Simulation summary

crystal, space group, system, method, result
thortveitite-type V2Mn2O7, -, "+2.4% strain along the [010] axis, no transverse cell relaxation", GGA-PBE, average nearest-neighbor distance 1.822 Å; shortest V nearest-neighbour distance 1.747 Å; maximum first-shell V–neighbour separation r_max 1.808 Å
GaInN2, P3m1, "+2.4% strain along the [0001] axis, no transverse cell relaxation", GGA-PBEsol, average nearest-neighbor distance 2.012 Å; shortest N nearest-neighbour distance 1.947 Å; maximum first-shell N–neighbour separation r_max 2.204 Å
TiSiO4, P2, "+1.6% uniaxial strain along [010], other dimensions held", GGA-PBEsol, average nearest-neighbor distance 1.676 Å; shortest O nearest-neighbour distance 1.624 Å; maximum first-shell O–neighbour separation r_max 1.817 Å
TiGeSi2N4O2, P1, "+2% strain along the [010] axis, no transverse cell relaxation", GGA-PBEsol, average nearest-neighbor distance 1.717 Å; shortest Ti nearest-neighbour distance 1.821 Å; maximum first-shell Ti–neighbour separation r_max 1.922 Å
Sn2NbSTe4Se, -, two-dimensional (2D) nanosheet, GGA-PBEsol, average nearest-neighbor distance 2.682 Å; out-of-plane distance between the outermost atoms 4.025 Å; a-axis lattice constant 3.712 Å; unit-cell edge length b 21.14 Å; Nb-site bond length averaged over the 6 nearest neighbours 2.702 Å
HfTa2NbC4, R3m, on the lattice of HfTa2VC4, GGA-PBEsol, average nearest-neighbor distance 2.196 Å; Nb-site bond length averaged over the 6 nearest neighbours 2.197 Å
Co2RhRu, P3m1, "(0001) in-plane biaxial strain of +1.5%, no out-of-plane cell relaxation", GGA-PBEsol, average nearest-neighbor distance 2.500 Å; shortest Co nearest-neighbour distance 2.440 Å; maximum first-shell Co–neighbour separation r_max 2.657 Å
Pb6SeTe5, C2/m, "(100) in-plane biaxial strain of +2.4%, no out-of-plane cell relaxation", GGA-PBE, average nearest-neighbor distance 3.266 Å; shortest Te nearest-neighbour distance 3.300 Å; maximum first-shell Te–neighbour separation r_max 3.370 Å
Sn2GeSe3, P-3m1, +3% shear strain between [11-20] and [0001], GGA-PBE, average nearest-neighbor distance 2.907 Å; shortest Sn nearest-neighbour distance 2.970 Å; maximum first-shell Sn–neighbour separation r_max 3.050 Å
Rb2PdC2, P-3m1, "+1.5% biaxial strain in the (0001) plane, other dimensions held", GGA-PBE, average nearest-neighbor distance 2.209 Å; shortest C nearest-neighbour distance 1.274 Å; maximum first-shell C–neighbour separation r_max 1.274 Å
TiO2, P42/nmc, using the ZrO2 cell parameters, GGA-PBEsol, average nearest-neighbor distance 1.951 Å; Ti-site bond length averaged over the 4 nearest neighbours 1.951 Å
InCu2ScO4, C2/m, "(001) in-plane biaxial strain of -2.25%, no out-of-plane cell relaxation", GGA-PBEsol, average nearest-neighbor distance 1.864 Å; shortest O nearest-neighbour distance 1.780 Å; maximum first-shell O–neighbour separation r_max 1.787 Å
Re2Se3Te, -, sheet, GGA-PBE, average nearest-neighbor distance 2.553 Å; out-of-plane distance between the outermost atoms 3.688 Å; a-axis lattice constant 3.218 Å; unit-cell edge length b 6.053 Å; Re-site bond length averaged over the 6 nearest neighbours 2.599 Å
h-BN, P63/mmc, +3.38% shear strain between [11-20] and [1-100], rev-vdW-DF2, average nearest-neighbor distance 1.437 Å; shortest N nearest-neighbour distance 1.437 Å; maximum first-shell N–neighbour separation r_max 1.462 Å
WSSe, Cm, "(100) in-plane biaxial strain of +1.6%, no out-of-plane cell relaxation", PBE+D3(BJ), average nearest-neighbor distance 2.460 Å; shortest W nearest-neighbour distance 2.413 Å; maximum first-shell W–neighbour separation r_max 2.551 Å
Ge2PbC3, -, "two-dimensional (2D) nanosheet, in-plane εxx = εyy = +2.4%", GGA-PBEsol, average nearest-neighbor distance 1.964 Å; out-of-plane distance between the outermost atoms 7.526 Å; shortest C nearest-neighbour distance 1.810 Å; maximum first-shell C–neighbour separation r_max 2.000 Å
ZnMnO2, P3m1, "(0001) in-plane biaxial strain of +3%, no out-of-plane cell relaxation", GGA-PBEsol, average nearest-neighbor distance 2.034 Å; shortest Mn nearest-neighbour distance 2.063 Å; maximum first-shell Mn–neighbour separation r_max 2.066 Å
WMoNb2S8, -, "two-dimensional (2D) nanosheet, in-plane εxx = εyy = -1%", GGA-PBE, average nearest-neighbor distance 2.433 Å; out-of-plane distance between the outermost atoms 3.185 Å; shortest W nearest-neighbour distance 2.420 Å; maximum first-shell W–neighbour separation r_max 2.422 Å
NiPtGeSi, Pmn21, +2.25% [100]/[010] shear strain, GGA-PBEsol, average nearest-neighbor distance 2.361 Å; shortest Si nearest-neighbour distance 2.330 Å; maximum first-shell Si–neighbour separation r_max 2.861 Å
ZrHf3O8, Amm2, +3.38% [010]/[100] shear strain, GGA-PBE, average nearest-neighbor distance 2.065 Å; shortest O nearest-neighbour distance 2.061 Å; maximum first-shell O–neighbour separation r_max 2.078 Å
NbHfCN, P4/mmm, using the TiNbCN cell parameters, GGA-PBEsol, average nearest-neighbor distance 2.168 Å; Hf-site bond length averaged over the 6 nearest neighbours 2.168 Å
Ge3Si3N8, C2, using the Zr3Si3N8 cell parameters, r²SCAN, average nearest-neighbor distance 1.827 Å; Ge-site bond length averaged over the 4 nearest neighbours 1.937 Å
Nb2CAs MAX phase, P63/mmc, "+2.4% biaxial strain in the (0001) plane, other dimensions held", r²SCAN, average nearest-neighbor distance 2.379 Å; shortest As nearest-neighbour distance 2.715 Å; maximum first-shell As–neighbour separation r_max 2.715 Å
MgSnO2, P3m1, on the lattice of MgZnO2, GGA-PBEsol, average nearest-neighbor distance 1.964 Å; Sn-site bond length averaged over the 4 nearest neighbours 2.163 Å
Cs3NbAl2C3, P-62m, +6.75% shear strain between [1-100] and [11-20], GGA-PBE, average nearest-neighbor distance 2.503 Å; shortest C nearest-neighbour distance 2.013 Å; maximum first-shell C–neighbour separation r_max 2.134 Å
NbTa2HfO8, Imm2, "(100) in-plane biaxial strain of +1.6%, no out-of-plane cell relaxation", r²SCAN, average nearest-neighbor distance 2.035 Å; shortest Nb nearest-neighbour distance 2.033 Å; maximum first-shell Nb–neighbour separation r_max 2.219 Å
SnGeSb4Se8, -, two-dimensional (2D) nanosheet, GGA-PBEsol, average nearest-neighbor distance 2.788 Å; out-of-plane distance between the outermost atoms 10.20 Å; a-axis lattice constant 4.008 Å; unit-cell edge length b 6.968 Å; mean radius of the first coordination shell around the selenium site 2.875 Å
Ga4SbP3, P-43m, on the lattice of Al4SbP3, GGA-PBEsol, average nearest-neighbor distance 2.422 Å; Ga-site bond length averaged over the 4 nearest neighbours 2.442 Å
Ba2Cs2Cl3Br3, P-4m2, using the Cs2Pb2Cl3Br3 cell parameters, GGA-PBE, average nearest-neighbor distance 3.104 Å; Ba-site bond length averaged over the 6 nearest neighbours 2.987 Å
Sn2In3Pt3, Pm, using the Pt3Cd3Sn2 cell parameters, GGA-PBEsol, average nearest-neighbor distance 2.700 Å; mean radius of the first coordination shell around the indium site 3.020 Å
V2O5, C2/m, using the Ta2O5 cell parameters, GGA-PBE, average nearest-neighbor distance 1.714 Å; V-site bond length averaged over the 5 nearest neighbours 1.925 Å
KMnF3, P4/mmm, on the lattice of KFeF3, GGA-PBEsol, average nearest-neighbor distance 2.202 Å; Mn-site bond length averaged over the 6 nearest neighbours 2.039 Å